According to DFT-LDA, neutral V_{Ag} in AgAl (R-3m, rhombohedral) (32-atom cell, Al-rich growth conditions) (remark: doubtful: it includes the strain energy of another functional's geometry) has a ΔE_f of 0.9 eV.
At the r2SCAN+D3(BJ) level, neutral V_{S} (next to 2 Hf and 1 Zr) in HfZrS2Te2 (Pm, monoclinic) (24-atom simulation cell, with respect to the elemental phases) shows a ΔE_f of 4.5 eV.
At the PET-OMat-S (machine-learned potential) level, neutral V_{Si} (site 1 of 4) in GeSi4C4Sn (P3m1, trigonal) (30-atom simulation cell, with respect to the elemental phases) shows a ΔE_f of -1.0 eV.
At the r2SCAN meta-GGA level, a neutral C vacancy (next to 4 Si) in PbSi2C3 (P63mc) (36-atom cell, from the pure elements) (remark: doubtful: it includes the strain energy of another functional's geometry) shows a ΔE_f of 4.0 eV.
According to GGA-PBEsol, neutral Si_{Mn} in CaMnSi (P4/nmm, tetragonal) (24-atom simulation cell, with respect to the elemental phases) has a ΔE_f of 0.0 eV.
At the vdW-DF level, neutral V_{Ti} in Pb3ZrTi2O9 (Cmm2, orthorhombic) (30-atom simulation cell, with respect to the elemental phases) (remark: doubtful: it includes the strain energy of another functional's geometry) shows a ΔE_f of 12.7 eV.
According to SevenNet-0 (machine-learned potential), neutral V_{Sc} in ScAlN2 (R-3m, rhombohedral) (28-atom simulation cell, with respect to the elemental phases) has a ΔE_f of 7.9 eV.
According to EAM (force field), neutral V_{Cu} in Cu (I4/mmm, tetragonal) (27-atom supercell at -0.8% equibiaxial strain parallel to (001), pure elements as reservoirs) has a ΔE_f of 1.2 eV. In experiments on Cu (fcc, Fm-3m), the vacancy formation energy is 1.14 eV (zero-Zn end of Cu-Zn alloy series, positron annihilation).